Simulation summary

According to DFT-PBEsol, Ti3Ta2Ir3O (P63/mcm) has a formation energy of -1.1 eV/atom.